Computed values

| Crystal | Symmetry | Functional | Result |
|---|---|---|---|
| orthorhombic Sr2ScAlO5 | Cmc21 | r²SCAN | 3d orbital population per Sc atom (occupied states) 1.3; centroid of the occupied Sc 3d PDOS (E_VBM = 0) -1.76 eV; 3p orbital population per Al atom (occupied states) 0.7; centroid of the occupied Al 3p PDOS (E_VBM = 0) -3.07 eV; 2p orbital population per O atom (occupied states) 5.2; centroid of the occupied O 2p PDOS (E_VBM = 0) -1.52 eV |
| YSc2Au4In | R-3m | r²SCAN | 5s orbital population per In atom (occupied states) 1.3; occupied In 5s band center relative to the Fermi level -6.09 eV; 5p orbital population per In atom (occupied states) 2.7; occupied In 5p band center relative to the Fermi level -3.41 eV |
| monoclinic Re2O3Cl7 | P21/c | r2SCAN+rVV10 | 5d orbital population per Re atom (occupied states) 4.3; centroid of the occupied Re 5d PDOS (E_VBM = 0) -5.62 eV; 2p orbital population per O atom (occupied states) 4.4; centroid of the occupied O 2p PDOS (E_VBM = 0) -5.02 eV; 3p orbital population per Cl atom (occupied states) 5.3; centroid of the occupied Cl 3p PDOS (E_VBM = 0) -2.73 eV |
| tetragonal Fr2GaF5 | P4/mmm | r²SCAN | 4s orbital population per Ga atom (occupied states) 0.4; centroid of the occupied Ga 4s PDOS (E_VBM = 0) -4.59 eV; 4p orbital population per Ga atom (occupied states) 0.6; centroid of the occupied Ga 4p PDOS (E_VBM = 0) -2.91 eV; 2p orbital population per F atom (occupied states) 5.7; centroid of the occupied F 2p PDOS (E_VBM = 0) -1.13 eV |
| K3PaSe8 | I-42m | r2SCAN+rVV10 | 3p orbital population per K atom (occupied states) 6.0; centroid of the occupied K 3p PDOS (E_VBM = 0) -13.83 eV; 6d orbital population per Pa atom (occupied states) 2.8; 5f orbital population per Pa atom (occupied states) 1.7; centroid of the occupied Pa 5f PDOS (E_VBM = 0) -1.52 eV; 4p orbital population per Se atom (occupied states) 4.4 |
| monoclinic ZrTe2I2 | C2/m | r2SCAN+rVV10 | 4d orbital population per Zr atom (occupied states) 2.9; 5s orbital population per Te atom (occupied states) 1.9; centroid of the occupied Te 5s PDOS (E_VBM = 0) -10.88 eV; 5p orbital population per Te atom (occupied states) 4.1; centroid of the occupied Te 5p PDOS (E_VBM = 0) -2.52 eV; 5p orbital population per I atom (occupied states) 5.3 |
| orthorhombic AuZn4Ga | Imma | r²SCAN | 4p orbital population per Ga atom (occupied states) 3.2; occupied Ga 4p band center relative to the Fermi level -3.94 eV |
| monoclinic Tl2Pb3ZrSe6 | C2/m | r2SCAN+rVV10 | 6s orbital population per Tl atom (occupied states) 1.9; centroid of the occupied Tl 6s PDOS (E_VBM = 0) -4.67 eV; 6p orbital population per Tl atom (occupied states) 1.1; 6s orbital population per Pb atom (occupied states) 1.9; centroid of the occupied Pb 6s PDOS (E_VBM = 0) -7.76 eV; 6p orbital population per Pb atom (occupied states) 1.6 |
| trigonal KMnCrF6 | P-31c | r2SCAN+U | 3p orbital population per K atom (occupied states) 6.0; centroid of the occupied K 3p PDOS (E_VBM = 0) -11.40 eV; 3d orbital population per Mn atom (occupied states) 5.1; centroid of the occupied Mn 3d PDOS (E_VBM = 0) -1.62 eV; 3d orbital population per Cr atom (occupied states) 3.9; centroid of the occupied Cr 3d PDOS (E_VBM = 0) -2.51 eV |
| Sc2ZrTe4 | C2/m | r2SCAN+rVV10 | 3d orbital population per Sc atom (occupied states) 1.8; occupied Sc 3d band center relative to the Fermi level -2.76 eV; 4d orbital population per Zr atom (occupied states) 3.1; occupied Zr 4d band center relative to the Fermi level -2.83 eV; 5s orbital population per Te atom (occupied states) 1.7; occupied Te 5s band center relative to the Fermi level -11.89 eV |
| cubic TaNbMnFe | F-43m | r²SCAN | 3d orbital population per Fe atom (occupied states) 6.8; occupied Fe 3d band center relative to the Fermi level -2.21 eV |
| hexagonal Ti3Co2Zn3 | P-62m | r²SCAN | 3d orbital population per Ti atom (occupied states) 3.1; occupied Ti 3d band center relative to the Fermi level -1.96 eV; 3d orbital population per Co atom (occupied states) 7.9; occupied Co 3d band center relative to the Fermi level -2.21 eV; 3d orbital population per Zn atom (occupied states) 9.9; occupied Zn 3d band center relative to the Fermi level -7.36 eV |
| rhombohedral Cu5Zn5Ga2 | R-3m | r²SCAN | 3d orbital population per Cu atom (occupied states) 9.8; occupied Cu 3d band center relative to the Fermi level -3.53 eV; 3d orbital population per Zn atom (occupied states) 10; occupied Zn 3d band center relative to the Fermi level -7.73 eV; 4s orbital population per Ga atom (occupied states) 1.5; occupied Ga 4s band center relative to the Fermi level -6.98 eV |
| TaNbV2Ni2 | Amm2 | r²SCAN | 5d orbital population per Ta atom (occupied states) 4.1; occupied Ta 5d band center relative to the Fermi level -2.21 eV; 4d orbital population per Nb atom (occupied states) 4.4; occupied Nb 4d band center relative to the Fermi level -2.05 eV; 3d orbital population per V atom (occupied states) 4.0; occupied V 3d band center relative to the Fermi level -1.81 eV |
| trigonal Ac4O2Se3F2 | P-3m1 | r²SCAN | 4p orbital population per Se atom (occupied states) 4.5; centroid of the occupied Se 4p PDOS (E_VBM = 0) -1.00 eV; 2p orbital population per F atom (occupied states) 5.3; centroid of the occupied F 2p PDOS (E_VBM = 0) -5.10 eV |
| Ca2PbAlF9 | P-1 | r2SCAN+rVV10 | 6s orbital population per Pb atom (occupied states) 1.9; centroid of the occupied Pb 6s PDOS (E_VBM = 0) -3.71 eV; 6p orbital population per Pb atom (occupied states) 0.6; centroid of the occupied Pb 6p PDOS (E_VBM = 0) -2.82 eV; 3p orbital population per Al atom (occupied states) 0.5; centroid of the occupied Al 3p PDOS (E_VBM = 0) -3.79 eV |
| orthorhombic La3Au | Pnma | r²SCAN | 5d orbital population per La atom (occupied states) 2.2; occupied La 5d band center relative to the Fermi level -1.18 eV; 4f orbital population per La atom (occupied states) 0.1; occupied La 4f band center relative to the Fermi level -1.26 eV; 5d orbital population per Au atom (occupied states) 9.4; occupied Au 5d band center relative to the Fermi level -5.15 eV |
| monoclinic Sr2Pd6Bi | C2/m | r²SCAN | 4d orbital population per Pd atom (occupied states) 9.5; occupied Pd 4d band center relative to the Fermi level -2.61 eV; 6s orbital population per Bi atom (occupied states) 1.7; occupied Bi 6s band center relative to the Fermi level -11.73 eV; 6p orbital population per Bi atom (occupied states) 3.4; occupied Bi 6p band center relative to the Fermi level -3.76 eV |
| monoclinic KLiCeO3 | P21/m | r²SCAN | 3p orbital population per K atom (occupied states) 6.0; centroid of the occupied K 3p PDOS (E_VBM = 0) -12.03 eV; 5d orbital population per Ce atom (occupied states) 1.5; centroid of the occupied Ce 5d PDOS (E_VBM = 0) -1.93 eV; 4f orbital population per Ce atom (occupied states) 0.9; centroid of the occupied Ce 4f PDOS (E_VBM = 0) -0.69 eV |
| orthorhombic Ca8Rh3Pd2 | Cmmm | r²SCAN | 4d orbital population per Rh atom (occupied states) 9.1; occupied Rh 4d band center relative to the Fermi level -1.53 eV; 4d orbital population per Pd atom (occupied states) 9.8; occupied Pd 4d band center relative to the Fermi level -2.76 eV |
| orthorhombic Mg3Pt5 | Pbam | r²SCAN | 5d orbital population per Pt atom (occupied states) 9.2; occupied Pt 5d band center relative to the Fermi level -3.06 eV |
| monoclinic La6Zn3Al | P21/m | r²SCAN | 5d orbital population per La atom (occupied states) 2.5; occupied La 5d band center relative to the Fermi level -1.34 eV; 4f orbital population per La atom (occupied states) 0.1; occupied La 4f band center relative to the Fermi level -0.79 eV; 3d orbital population per Zn atom (occupied states) 9.9; occupied Zn 3d band center relative to the Fermi level -7.06 eV |
| hexagonal Hf3FeAl3Ge2 | P-62m | r²SCAN | 4s orbital population per Ge atom (occupied states) 1.2; occupied Ge 4s band center relative to the Fermi level -10.08 eV; 4p orbital population per Ge atom (occupied states) 3.1; occupied Ge 4p band center relative to the Fermi level -4.12 eV |
| orthorhombic Sc5Sb2Te2 | Cmce | r²SCAN | 5s orbital population per Te atom (occupied states) 1.7; occupied Te 5s band center relative to the Fermi level -12.73 eV; 5p orbital population per Te atom (occupied states) 4.6; occupied Te 5p band center relative to the Fermi level -4.42 eV |
| cubic MgAuGa | F-43m | r²SCAN | 5d orbital population per Au atom (occupied states) 9.7; occupied Au 5d band center relative to the Fermi level -5.33 eV; 4s orbital population per Ga atom (occupied states) 1.6; occupied Ga 4s band center relative to the Fermi level -6.10 eV; 4p orbital population per Ga atom (occupied states) 2.7; occupied Ga 4p band center relative to the Fermi level -2.80 eV |
| cubic LaAgZn2 | F-43m | r²SCAN | 3d orbital population per Zn atom (occupied states) 10; occupied Zn 3d band center relative to the Fermi level -7.14 eV |
| rhombohedral InMo6S8 | R-3 | r²SCAN | 5s orbital population per In atom (occupied states) 1.3; occupied In 5s band center relative to the Fermi level -5.05 eV; 5p orbital population per In atom (occupied states) 1.3; 4d orbital population per Mo atom (occupied states) 5.2; occupied Mo 4d band center relative to the Fermi level -2.68 eV; 3p orbital population per S atom (occupied states) 4.5 |
| rhombohedral Ca2Au5Zn12 | R-3m | r²SCAN | 5d orbital population per Au atom (occupied states) 9.8; occupied Au 5d band center relative to the Fermi level -5.07 eV; 3d orbital population per Zn atom (occupied states) 10; occupied Zn 3d band center relative to the Fermi level -7.65 eV |
| Y6InAl | P4/mmm | r²SCAN | 4d orbital population per Y atom (occupied states) 2.1; occupied Y 4d band center relative to the Fermi level -1.21 eV; 5s orbital population per In atom (occupied states) 1.2; occupied In 5s band center relative to the Fermi level -5.66 eV; 5p orbital population per In atom (occupied states) 2.6; occupied In 5p band center relative to the Fermi level -1.65 eV |
| tetragonal Ba5GaSi2 | I4/mcm | r²SCAN | 5p orbital population per Ba atom (occupied states) 6.0; occupied Ba 5p band center relative to the Fermi level -14.19 eV; 4s orbital population per Ga atom (occupied states) 1.7; occupied Ga 4s band center relative to the Fermi level -5.41 eV; 4p orbital population per Ga atom (occupied states) 3.2; occupied Ga 4p band center relative to the Fermi level -0.79 eV |
| monoclinic MnPaTiO6 | C2/c | r2SCAN+U | 3d orbital population per Ti atom (occupied states) 1.9; centroid of the occupied Ti 3d PDOS (E_VBM = 0) -3.15 eV; 2p orbital population per O atom (occupied states) 4.8; centroid of the occupied O 2p PDOS (E_VBM = 0) -2.51 eV |
| CaRh3Sb2 | C2/m | r²SCAN | 4d orbital population per Rh atom (occupied states) 8.5; occupied Rh 4d band center relative to the Fermi level -2.36 eV; 5s orbital population per Sb atom (occupied states) 1.6; occupied Sb 5s band center relative to the Fermi level -10.24 eV; 5p orbital population per Sb atom (occupied states) 3.5; occupied Sb 5p band center relative to the Fermi level -3.91 eV |